Sc6ZnBi2 in P-62m was studied in r2SCAN, where its L* value equals 70, its a* equals 4, its b* equals 4 and its C* (CIELAB color) equals 6.
Within r2SCAN, Mg5AuGa2 in Pbam is found to have a L* value of 91, an a* of -1, a b* of 0.00 and a C* (CIELAB color) of 1.
Within r2SCAN+rVV10, Cs3AgPo in P63/m is found to have a L* value of 48, an a* of -5, a b* of -7 and a C* (CIELAB color) of 9.
MgAgIn2 in R-3m was studied in r2SCAN, where its L* value equals 92, its a* equals 2, its b* equals -1 and its C* (CIELAB color) equals 2.